Simulation summary

HSE06 ΔSCF on r2SCAN+rVV10 geometries run on hydroxylated monoclinic HfO2(-111) surface (2.3 terminal OH/nm², 2.3 bridging OH/nm²), Hf atom (in C10H10ClHf; bonded to 10 C and Cl, and to O of the surface) of the adsorbed product of the step O-H* + HfCp2Cl2 → O-Hf(C5H5)2Cl* + HCl, adsorbate coverage of 0.76 per nm² (remark: its lab check passed, but had no case like this; its calibration, in a metal, may not carry over; the product may have lower forms; less sure for a transition metal in a compound) finished: binding energy E_b of the hafnium 4f7/2 level with respect to the vacuum level of the surface without adsorbates (calibrated to one measured line) = 21.33 eV